DFT results

Compound; Method; Shortest distance across the interface [angstrom]
Imma SiB3(010) on P6222 CrSi2(10-10); r2SCAN+rVV10; 2.10